DFT results

At the WC level, KBiRu2O6 (space group P4/mmm, No. 123) shows an electronic density of states near the Fermi level (within about 0.2 eV) of 0.519 states/eV per atom. At the PBE level, manganese(II) telluride (space group Fm-3m, No. 225) shows a net magnetic moment μ of 2.25 Bohr magnetons per atom. At the PBE level, BaPSe3 (space group P2_1/c, No. 14) (+1.6% [001] uniaxial strain, lateral dimensions fixed) (remark: doubtful) shows a CBM effective mass of 1.19 mₑ. At the PBE level, NaLi2Bi3S6 (space group C2/m, No. 12) ((010) plane strained biaxially by -1.5%) shows a strain-induced change in total energy of 2.659 meV atom⁻¹ and a mean biaxial stress (tension positive) of -1.281 GPa.